Si(100)-2×1 slab with one NH2 on every dimer atom on one side of the row and one H on every dimer atom on the other, reaction N-H* + Si2Cl6 → N-Si(SiCl3)Cl2* + HCl (first ligand exchange; SiCl3 = trichlorosilyl), A_cell = 1.18 nm² by r²SCAN+rVV10 (remark: its k-points omit Γ, so the gap may be too wide) -> slab HOMO energy vs. vacuum before reaction -4.53 eV, slab LUMO energy relative to vacuum before the reaction step -3.01 eV, energy of the slab's highest occupied state with respect to vacuum after reaction and desorption of any gaseous byproduct -4.97 eV
CF-adsorbed α-quartz SiO2 (0001) surface, 9.7 geminal silanol groups/nm², molecularly adsorbed at 0.70 per nm² by r²SCAN+rVV10 (remark: at best metastable, as a reacted form is lower in r2SCAN+rVV10) -> sum of the net atomic Bader charges over the adsorbate -0.10 e, adsorption-induced change in vacuum level, ΔE_vac 0.28 eV, modulus of the adsorbate's Hirshfeld-projected spin magnetic moment 0.84 Bohr magnetons